First-principles data

r2SCAN meta-GGA gives Ti$_4$Ni$_3$Pd$_2$ (space group C2/m) a ⟨q$_{Bader}$⟩(Ti) of 1.27 e, a ⟨q$_{Bader}$⟩(Ni) of -0.85 e and a ⟨q$_{Bader}$⟩(Pd) of -1.26 e.